Computed values

compound  system  functional  remark  result
gaseous MoF2  name: molybdenum difluoride  PBE0-D3(BJ)//ωB97X-D3(BJ)  not checked against measurements; a ground state's spin is unsure  EA_ad 1.39 eV; anion vertical detachment energy 2.07 eV
gaseous CHCl3  name: trichloromethane  CCSD(T)//ωB97X-D3(BJ)  not checked against measurements  adiabatic EA (anion relaxes to weakly associated fragments) 0.98 eV; VDE of the anionic complex of weakly interacting fragments 4.14 eV
gaseous Si(OMe)3(O2CH)  name: (formato)trimethoxysilane  r2SCAN-D4//ωB97X-D3(BJ)  not checked against measurements; the ion is at best metastable  EA_ad -0.22 eV; anion vertical detachment energy 2.01 eV
gaseous ZrCpMe2  name: (cyclopentadienyl)dimethylzirconium  r2SCAN-D4//ωB97X-D3(BJ)  not checked against measurements; a ground state's spin is unsure  EA_ad 0.24 eV; anion vertical detachment energy 0.31 eV